DFT results

| Formula | Symmetry | Method | Remark | Result |
|---|---|---|---|---|
| monoclinic Tl2CaPaS4 | P2/m | r2SCAN+rVV10 | - | magnetic moment per atom 0.0 μ_B/atom |
| Mn3Pd2Au | P4/mmm | DFT (r2SCAN) | - | unscreened plasma frequency 4.06 eV; Fermi-surface rms average of v_F 6.32 ×10⁵ m/s; product of resistivity and mean free path 19.9 ×10⁻¹⁶ Ω m²; ħω_p,min 2.00 eV; largest intraband plasma frequency 4.76 eV; product of bulk resistivity and mean free path (ρ_0λ) along the optimal axis 14.5 ×10⁻¹⁶ Ω m² |
| monoclinic RhF4 | P2_1/c | r2SCAN+rVV10 | - | antiferromagnetic-to-paramagnetic transition temperature 15 K; mean-field ordering temperature 20 K; T_CW 7.5 K; bandwidth of spin-wave excitations 15 meV; maximum magnon propagation speed 2.9 km s⁻¹; lowest magnon velocity 2.0 km s⁻¹ |
| monoclinic La2AlGe2 | C2/m | DFT (r2SCAN) | - | elastic tensor component C11 129 GPa; elastic tensor component C12 23.8 GPa; elastic tensor component C13 28.3 GPa; elastic tensor component C22 135 GPa; elastic tensor component C23 55.9 GPa; elastic tensor component C33 125 GPa |
| monoclinic C8H12O2 | P2_1/c | hybrid DFT (HSE06) | - | calculated direct band gap 5.88 eV; calculated band gap including spin-orbit coupling 5.88 eV |
| tetragonal TaNb2Mo5 | I4/mmm | DFT (r2SCAN) | - | R(450 nm) 59 %; R(550 nm) 55 %; R(633 nm) 58 %; R(650 nm) 59 % |
| Tl2Ba2Ca3Cu4O12 | I4/mmm | DFT (r2SCAN) | - | G 57.5 GPa; Young modulus 146 GPa; Poisson ratio 0.27; density 6.60 g/cm³; bulk modulus under hydrostatic loading 104 GPa; Ranganathan–Ostoja-Starzewski anisotropy index 0.58 |
| monoclinic Au2CuAl | Cm | DFT (r2SCAN) | - | Cu–Al nearest-neighbor distance 2.61 Å; Au–Cu nearest-neighbor distance 2.66 Å; Au–Al nearest-neighbor distance 2.67 Å |
| monoclinic NiTi2O2(PO4)2 | P2_1/c | r2SCAN+U shifted to the HSE06 gap | - | long-wavelength refractive index 1.90; electronic dielectric constant 3.63; real part of the complex refractive index at 589 nm 1.95; birefringence in the long-wavelength limit 0.184; birefringence at 589 nm 0.210; Abbe number 28 |
| monoclinic SrSbAs | Cm | r2SCAN+rVV10 | - | R(450 nm) 46 %; R(550 nm) 40 %; R(633 nm) 39 %; R(650 nm) 39 % |
| tetragonal TaPd12Sn3 | P4/mmm | DFT (r2SCAN) | - | density of states at the Fermi level 0.16 per eV per atom |
| monoclinic Cs4PuF7 | C2/m | r2SCAN+U | - | μ_0M_s 0.18 T |
| tetragonal ThRu2Ge2 | I4/mmm | DFT (r2SCAN) | - | average partial charge on thorium by Bader partitioning 1.87 e; average partial charge on ruthenium by Bader partitioning -0.70 e; average partial charge on germanium by Bader partitioning -0.24 e |
| monoclinic CsMn3O6 | C2 | hybrid DFT (HSE06) | - | calculated direct band gap 2.68 eV |
| tetragonal Sr2Zn3As2O2 | I4/mmm | r2SCAN shifted to the HSE06 gap | - | index of refraction at 589 nm for light polarized perpendicular to the c-axis 3.12; refractive index n in the crystallographic c direction at λ = 589 nm 3.14 |
| monoclinic Rb3ScNp2S6 | C2/m | r2SCAN+rVV10 shifted to the HSE06 gap | - | calculated absorption edge offset above E_g 0.29 eV; threshold energy for direct absorption of 10 per micrometer 1.85 eV; direct optical absorption coefficient α at λ = 589 nm 17 per μm; limiting efficiency of a 0.5-micrometre-thick solar cell based on the direct absorption spectrum 23.1 % |
| monoclinic CsCdRuBr6 | C2 | hybrid DFT (HSE06) | - | calculated direct band gap 1.98 eV |
| trigonal Ca3Te2Se | P-3m1 | r2SCAN+rVV10 | - | basal-plane hole effective mass 0.49 m_e; hole effective mass along the c axis 0.96 m_e |
| monoclinic La5AsS5 | C2/m | r2SCAN+rVV10 | - | occupied As 4p band center relative to the Fermi level -2.70 eV; S 3p electron count per atom (filled states) 4.6; occupied S 3p band center relative to the Fermi level -3.88 eV |
| monoclinic Pb2TiF8 | C2/m | DFT (r2SCAN) | - | average electron effective mass 12.00 m_e |
| Pd9Cu2Sb | P4/mmm | DFT (r2SCAN) | - | Pd 4d electron count per atom (filled states) 9.4; occupied Pd 4d band center relative to the Fermi level -2.71 eV; Cu 3d electron count per atom (filled states) 9.8; occupied Cu 3d band center relative to the Fermi level -2.09 eV; Sb 5s electron count per atom (filled states) 1.6; occupied Sb 5s band center relative to the Fermi level -9.97 eV |
| monoclinic NaSnClF2 | P2_1/m | hybrid DFT (HSE06) | - | calculated direct band gap 4.71 eV; calculated band gap including spin-orbit coupling 4.47 eV; calculated min. direct gap (incl. SOC) 4.67 eV |
| orthorhombic LaOsRhB2 | F222 | DFT (r2SCAN) | - | calculated band gap 0.0 eV |
| tetragonal Nb4NiB | P4/mcc | DFT (r2SCAN) | metallic, and in good metals electrons carry most of the heat | ratio of bulk to shear moduli (K/G) 1.97; v_l 6.54 km s⁻¹; transverse sound velocity 3.60 km s⁻¹; mean sound velocity v_m 4.01 km s⁻¹; T_D 489 K; minimum phonon thermal conductivity 1.3 W/mK |
| BiCu3Mn4O12 | Im-3 | r2SCAN+U | - | average volume per atom 10 Å³/atom |
| rhombohedral NiCo3Te8 | R-3m | r2SCAN+rVV10 | - | Te 5p electron count per atom (filled states) 4.2; occupied Te 5p band center relative to the Fermi level -3.27 eV |
| hexagonal Rh3Sn | P6_3/mmc | DFT (r2SCAN) | - | elastic tensor component C11 351 GPa; elastic tensor component C12 164 GPa; elastic tensor component C13 144 GPa; elastic tensor component C33 408 GPa; elastic tensor component C44 57.6 GPa |
| orthorhombic LaFe5As3 | Cmcm | DFT (r2SCAN) | - | average volume per atom 16 Å³/atom |
| CuAl | P4/nmm | DFT (r2SCAN) | - | resistivity–mean free path product along the worst axis 14.2 ×10⁻¹⁶ Ω m² |
| tetragonal ZrTaAs | I4/mmm | DFT (r2SCAN) | - | mean imaginary dielectric constant ε₂ due to interband transitions at wavelengths of 800 to 2500 nm 33 |
| orthorhombic WRh2Pd | Pmmn | DFT (r2SCAN) | - | unscreened plasma energy of the conduction electrons 3.76 eV; smallest principal Drude plasma energy ħω_p 3.11 eV; lowest-energy plasmon 9.89 eV; percentage of solar radiation absorbed by an opaque slab 37 %; T_vis of a 10 nm film 9 %; hyperbolic spectral bandwidth Δ(ħω) 0.00 eV |
| beta-ammonium carbamate (NH4CH2O2N) | - | r2SCAN+rVV10 shifted to the HSE06 gap | - | real part of the refractive index for E ∥ a at 589 nm 1.62; index of refraction along b at a wavelength of 589 nm 1.63; refractive index n in the crystallographic c direction at λ = 589 nm 1.47 |